At the DFT-r2SCAN level, NaYAs2O7 in C2, #5 shows a distance to the next valence band of 0.11 eV. According to r²SCAN+rVV10, Rb3Dy3HfSe8 in R-3m, #166 has a distance to the next valence band of 0.00 eV. At the DFT-r2SCAN level, Tl3ScF6 in Fm-3m, #225 shows a distance to the next valence band of 2.03 eV. According to r²SCAN+rVV10, LiTl2SrBr5 in Cmc21 has a distance to the next valence band of 0.20 eV.